gaseous Mg(OH)(Me-amd), name: (N,N'-dimethylacetamidinato)(hydroxo)magnesium
functional: binary-encounter-Bethe (BEB) theory on G0W0 levels//ωB97X-D3(BJ)
remark: not checked against measurements
total electron-impact ionization cross section at 70 eV: 20.3 Å²
total electron-impact ionization cross section at 100 eV: 19.8 Å²
total electron-impact ionization cross section at 200 eV: 15.8 Å²
total electron-impact ionization cross section at 500 eV: 9.31 Å²
total electron-impact ionization cross section at 1000 eV: 5.65 Å²

reaction ZrF4* + AlH3* → AlH3F* + ZrF3* on Al-terminated D023-ZrAl3(110)
functional: rev-vdW-DF2
remark: this method puts whole depositions too far uphill
reaction energy (each species adsorbed separately): 0.94 eV

initially clean a-Al2O3 with substitutional S_O at an areal density of 9.9 nm⁻², 1.11 nm^2 surface supercell
functional: r2SCAN+rVV10
remark: a rebuilt layer, which a real surface needn't reach; one patch of a glass that a learned potential made; the slab may be too thin
mean Bader charge (added S bonded to 3 Al, with at least one of those over 0.6 Å above it): -1.58 e
mean S-Al bond length (added S bonded to 3 Al, with at least one of those over 0.6 Å above it): 2.338 Å

monoclinic Ga2O3, Ca_Ga–Si_Ga center, C1-symmetry pair on gallium sites with coordination numbers 6 and 4, Q = 0 e
functional: HSE06 at r2SCAN's lattice
mean distance from Si to 4 O neighbours (for the defect's Si): 1.640 Å

MoI4* + Si* → MoI3* + SiI* on Si-terminated tetragonal MoSi2(112) with a Si precoverage of 16.9 per nm², cell cross-section 1.24 nm^2
functional: RPBE//rev-vdW-DF2
remark: the layer has a lower arrangement that the search missed; the barrier may be too high, as the path starts above the reactants' lowest state; the surface itself rearranges; the layer rearranges into a lower form than its reference; the clean surface's value is doubtful
energy of the transition state less that on the clean surface, both relative to the gas: 0.56 eV

gaseous Ru(OAc), name: (acetato)ruthenium
functional: binary-encounter-Bethe (BEB) theory on G0W0 levels//ωB97X-D3(BJ)
remark: not checked against measurements
peak total electron-impact ionization cross section: 15.8 Å²
electron energy at the peak of the ionization cross section: 79 eV

amorphous HfO2 on monolayer WSe2, W atom (bonded to 5 Se at 2.49 to 2.54 Å and 1 W at 3.09 Å; 2.5 Å from the defect's centre; 3.1 Å into the monolayer WSe2 from the other interface) at a Se vacancy (charge -1; spin moment 1 μB; 1.6 Å into the monolayer WSe2 from the interface) in a stack
functional: PBEsol ΔSCF on HSE06+D3(BJ) geometries
remark: atoms' shifts narrowly missed their lab check; one small model of the interface
initial-state part of the W 4f shift (relative to the same atom without the defect): -0.62 eV
final-state (screening) part of the W 4f shift (relative to the same atom without the defect): -0.04 eV

protolysis reaction HI + SiI(CH3)2(N(CH3)2) → CH4 + SiI2(CH3)(N(CH3)2) in the gas phase
functional: ωB97M-V//ωB97X-D3(BJ)
Eckart tunneling factor at the highest transition state (100 °C): 1
Eckart tunneling factor at the highest transition state (200 °C): 1
Eckart tunneling factor at the highest transition state (300 °C): 1
Eckart tunneling factor at the highest transition state (400 °C): 1